First-principles data

The (11$\bar{2}$0) surface of trigonal MnSiSb$_{2}$ (P3m1) (film thickness 6.0 Å) was studied in DFT (LDA), where its net magnetic moment equals 0.9 μB/atom.